According to r2SCAN+rVV10, orthorhombic NaAl<sub>5</sub>Ge (No. 63) has a ΔE<sub>f</sub> of 0.01 eV/atom. According to optB86b-vdW, trigonal In<sub>2</sub>S<sub>3</sub> (indium sulphide) (No. 164) has a ΔE<sub>f</sub> of -0.58 eV/atom. Measurements on In2S3 (I41/amd) find a formation enthalpy of -355.8 kJ/mol (298 K). According to PBEsol, tetragonal LaTh<sub>2</sub> (No. 129) has a ΔE<sub>f</sub> of 0.01 eV/atom. At the r2SCAN+rVV10 level, monoclinic CaAlVO<sub>5</sub> (No. 15) shows a ΔE<sub>f</sub> of -3.10 eV/atom. At the r2SCAN level, monoclinic Na<sub>4</sub>Ti<sub>11</sub>O<sub>24</sub> (No. 12) shows a ΔE<sub>f</sub> of -3.14 eV/atom. According to r2SCAN, cubic K<sub>3</sub>TaS<sub>4</sub> (No. 217) has a ΔE<sub>f</sub> of -1.46 eV/atom. According to r2SCAN+rVV10, tetragonal ThAsTe (No. 129) has a ΔE<sub>f</sub> of -1.37 eV/atom. According to HSE06, tetragonal CuAlTe<sub>2</sub> (copper aluminum telluride) (No. 115) has a ΔE<sub>f</sub> of -0.50 eV/atom. At the r2SCANh level, rhombohedral NaSbP<sub>2</sub>S<sub>6</sub> (No. 146) shows a ΔE<sub>f</sub> of -0.51 eV/atom. At the r2SCAN level, rhombohedral Tl<sub>2</sub>Sr<sub>2</sub>U<sub>3</sub>O<sub>12</sub> (No. 166) shows a ΔE<sub>f</sub> of -3.00 eV/atom. At the r2SCAN+D4 level, monoclinic Bi<sub>4</sub>BrCl<sub>3</sub> (No. 8) shows a ΔE<sub>f</sub> of -0.71 eV/atom. At the r2SCAN level, monoclinic Mo<sub>3</sub>Pt (No. 11) shows a ΔE<sub>f</sub> of -0.13 eV/atom.